one W adatom on the Cu(110) surface biaxially compressed by 3%
functional: r2SCAN+rVV10
remark: not checked against measurements; the adatom is metastable, as it's lower once it enters or rearranges the surface; the adatom is partly embedded, or the surface buckles under it
activation energy for adatom hopping along the easiest direction: 0.439 eV
hopping diffusion barrier along the second easiest direction: 2.156 eV
activation barrier for atomic exchange between the adatom and the surface layer: 0.142 eV